compound; symmetry; method; remark; formation energy per atom [eV/atom]
Y₃MoRu₄ intermetallic; P4/mmm; hybrid DFT (HSE06); -; -0.2
GaIn₂PSb₂; P3m1; PBEsol+D3(BJ); -; 0.0
Cr₂Mn₃Al intermetallic; P4/mmm; MS-B86bl; -; -0.1
ZnAgLiGeTe₄; I4̄; SCAN; doubtful: it includes the strain energy of another functional's geometry; -0.3
YNi₃Ga₂ intermetallic; Cmmm; PET-OMat-S (machine-learned potential); -; -0.5
ZnCaPH; R3̄m; DFT (LDA); doubtful: it includes the strain energy of another functional's geometry; -0.8
Y₃PdCd₂ intermetallic; P4/mmm; DFT (PBEsol); -; -0.5
Al₃NiPtCuZr₃; P6̄; hybrid DFT (HSE06); doubtful: it includes the strain energy of another functional's geometry; -0.8